aqueous [Ru(C10H13N2O8)(H2O)], octahedral, doublet, ligand bound by 2 amine N and 3 carboxyl O, protonated at carboxyl O; ligand, in any protonation state: ethylenediaminetetraacetate by ωB97M-V/SMD//B3LYP-D4 with no outer waters -> IAO partial charge of Ru 1.23 e, intrinsic atomic orbital charge on the ethylenediaminetetraacetate ligand -1.34 e, sum of IAO atomic charges over the coordinated water molecule 0.11 e, intrinsic atomic orbital (IAO) charge of the most positive hydrogen 0.439 e, unpaired spin population on the Ru atom 0.91